Calculated properties

compound, space group, theory, result
Ca2Pt4AlSn3, P-4m2, r2SCAN, width of the photon-energy range with hyperbolic dispersion 0.00 eV; mean imaginary dielectric constant ε₂ due to interband transitions at wavelengths of 800 to 2500 nm 41
TlCu2Br2Cl, Cmcm, r²SCAN+SOC, band gap E_g including spin-orbit coupling (r2SCAN) 1.90 eV
monoclinic Au3GaAl2, "P21/m, #11", r2SCAN, 400–700 nm absorption cross section per volume of a sphere in water in the small-particle limit 11 μm²/μm³; 700–1350 nm absorption cross section per volume of a sphere in water in the small-particle limit 4.0 μm²/μm³
rhombohedral ZrS2, "R-3m, #166", r²SCAN+rVV10, energy separation ΔE to the next valence band 0.03 eV
cubic TaNb2W, "Fm-3m, #225", r2SCAN, plasma frequency 8.50 eV; RMS Fermi velocity 6.92 ×10⁵ m/s; ρ_0 × λ 4.98 ×10⁻¹⁶ Ω m²
orthorhombic CsKCd2Cl6, "Cmcm, #63", r²SCAN+rVV10, average Cs Bader charge 0.85 e; average K Bader charge 0.87 e; average Cd Bader charge 1.21 e; average Cl Bader charge -0.69 e
tetragonal CrZnAl2, "I4/mmm, #139", r2SCAN, unscreened Drude ħω_p 3.77 eV; position of the lowest plasmon resonance 15.86 eV; α_s (opaque sample) 44 %; visible light transmittance of a 10 nm film 14 %; mean imaginary dielectric constant ε₂ due to interband transitions at wavelengths of 800 to 2500 nm 30
tetragonal ZrPtAu, "I4mm, #107", r2SCAN, Zr 4d orbital occupancy per atom 3.0; DOS-weighted average of E − E_F over occupied Zr 4d states -3.15 eV; Pt 5d orbital occupancy per atom 9.0; DOS-weighted average of E − E_F over occupied Pt 5d states -3.43 eV; Au 5d orbital occupancy per atom 9.5; DOS-weighted average of E − E_F over occupied Au 5d states -5.23 eV